tetragonal H4 Li2 Pd1 (No. 139), biaxial ε∥ = +1.5%, (001) plane
functional: DFT (PBEsol)
strain-induced change in total energy: 0.895 meV atom⁻¹
mean biaxial stress (tension positive): 1.350 GPa

ScSbSeTe2, sheet, +1.2% biaxial strain in its plane
functional: DFT (PBEsol)
remark: doubtful
CBM depth below vacuum: 5.05 eV

orthorhombic Al1 As3 Ga1 In1 (No. 25)
functional: PET-OMat-S (machine-learned potential)
cell volume per atom: 25.6 Å³ per atom

trigonal Cl3 Cu1 Li2 (No. 164), 3 GPa
functional: DFT (PBEsol)
calculated electronic band gap: 2.66 eV